{"formula": "Ag4Ga3Al", "sg": "C2/m", "xc": "r2SCAN", "4d orbital population per Ag atom (occupied states)": 9.8, "centroid of the occupied Ag 4d PDOS (E_F = 0) [eV]": -5.44, "4s orbital population per Ga atom (occupied states)": 1.3, "centroid of the occupied Ga 4s PDOS (E_F = 0) [eV]": -6.09, "4p orbital population per Ga atom (occupied states)": 2.3, "centroid of the occupied Ga 4p PDOS (E_F = 0) [eV]": -3.93}
{"formula": "VFe2Zn", "sg": "Fm-3m", "xc": "r2SCAN", "3d orbital population per V atom (occupied states)": 4.0, "centroid of the occupied V 3d PDOS (E_F = 0) [eV]": -2.31, "3d orbital population per Fe atom (occupied states)": 6.7, "centroid of the occupied Fe 3d PDOS (E_F = 0) [eV]": -3.02, "3d orbital population per Zn atom (occupied states)": 9.9, "centroid of the occupied Zn 3d PDOS (E_F = 0) [eV]": -7.48}
{"formula": "Cs7SbH2Br2", "sg": "Imm2", "xc": "r2SCAN+rVV10", "1s orbital population per H atom (occupied states)": 1.6, "band center ε_1s − E_VBM of occupied H states [eV]": -2.21, "4p orbital population per Br atom (occupied states)": 5.8, "band center ε_4p − E_VBM of occupied Br states [eV]": -4.37}
{"formula": "Zr6InGa", "sg": "Pm-3", "xc": "r2SCAN", "4s orbital population per Ga atom (occupied states)": 1.2, "centroid of the occupied Ga 4s PDOS (E_F = 0) [eV]": -6.73, "4p orbital population per Ga atom (occupied states)": 2.5, "centroid of the occupied Ga 4p PDOS (E_F = 0) [eV]": -2.29}
{"formula": "SrCaMnGaO5", "sg": "C2", "xc": "r2SCAN+U", "2p orbital population per O atom (occupied states)": 5.2, "band center ε_2p − E_VBM of occupied O states [eV]": -2.48}
{"formula": "Cs2Hg2CrBr4", "sg": "I4/mmm", "xc": "r2SCAN+rVV10", "5p orbital population per Cs atom (occupied states)": 6.0, "band center ε_5p − E_VBM of occupied Cs states [eV]": -8.64, "5d orbital population per Hg atom (occupied states)": 10, "band center ε_5d − E_VBM of occupied Hg states [eV]": -6.25, "3d orbital population per Cr atom (occupied states)": 4.7, "band center ε_3d − E_VBM of occupied Cr states [eV]": -2.02}
{"formula": "Y2Pt6Ga", "sg": "C2/m", "xc": "r2SCAN", "4p orbital population per Ga atom (occupied states)": 2.3, "centroid of the occupied Ga 4p PDOS (E_F = 0) [eV]": -4.24}
{"formula": "Sr2In3", "sg": "Cmce", "xc": "r2SCAN", "5s orbital population per In atom (occupied states)": 1.3, "centroid of the occupied In 5s PDOS (E_F = 0) [eV]": -5.31, "5p orbital population per In atom (occupied states)": 2.6, "centroid of the occupied In 5p PDOS (E_F = 0) [eV]": -2.04}